filled skutterudite GdFe4As12: theory against experiment

Lattice constant a
- calculated, PBE+U: 8.342 Å
- expt.: 8.302 Å (filled skutterudite, polycrystal, powder X-ray diffraction)